Computed values

According to r2SCAN+rVV10 shifted to the HSE06 gap, triclinic C₂₀H₁₀La₂O₁₈ in P1̄, #2 has a refractive index at 589 nm (at 42° from c) of 1.64, a refractive index at 589 nm (at 30° from a) of 1.87 and a refractive index at 589 nm (at 32° from b) of 1.94.
At the r2SCAN level, tetragonal Zr₂Ru₅GeSi₂ in P4/mbm, #127 shows a bulk modulus of 223 GPa.
According to r2SCAN, monoclinic Ag₂TeO₅ in Cc, #9 has a hole mass (at 11° from a) of 3.0 m_e, a hole mass (at 11° from the normal to the ab plane) of 9.2 m_e and a hole mass (along b) of 13 m_e.
At the r2SCAN level, rhombohedral Hf₃Zr₃TaN₈ in R3̄m, #166 shows a width of hyperbolic range of 0.00 eV and a mean interband ε2 from 800 to 2500 nm of 20.